Computed values

Ti4C3O in R-3m, (0001) surface / r²SCAN / surface energy: 1.41 J/m2